Simulation summary

Crystal & Space group & Theory & Average volume per atom [Å3/atom] \\
\hline
Ba-Rh-Zn compound BaRh2Zn & #12 & HISS & 23.3 \\